With DFT-r2SCAN, we obtain for Li2IrO3 [C2/c] an electron mass (along b) of 5.9 m_e and an electron mass (at 15° from c) of 18 m_e.
Calculations on Rb4PuO5 [I4/m] with DFT-r2SCAN yield an electron mass (along c) of 13 m_e.
Calculations on Co(O2)F2 [P2/c] with r2SCAN+U+rVV10 yield an electron mass (along b) of 14 m_e.
With r2SCAN+rVV10, we obtain for RbTlOsCl6 [C2] an electron mass (along c) of 4.1 m_e and an electron mass (along b) of 26 m_e.
Calculations on O [Fmmm] with r2SCAN+rVV10 yield an electron mass (along a) of 2.4 m_e, an electron mass (along b) of 2.7 m_e and an electron mass (along c) of 5.2 m_e.
Calculations on double perovskite La2CoFeO6 [P21/c] with r2SCAN+U yield an electron mass (at 5° from the normal to the ab plane) of 0.71 m_e, an electron mass (along b) of 2.1 m_e and an electron mass (at 5° from a) of 2.2 m_e.
Calculations on AuPuF6 [P-1] with DFT-r2SCAN yield an electron mass (along a) of 4.8 m_e.
Calculations on MgVO3 [P-1] with r2SCAN+U yield an electron mass (at 9° from c) of 5.1 m_e, an electron mass (at 19° from [11−1]) of 26 m_e and an electron mass (at 16° from the normal to the ac plane) of 38 m_e.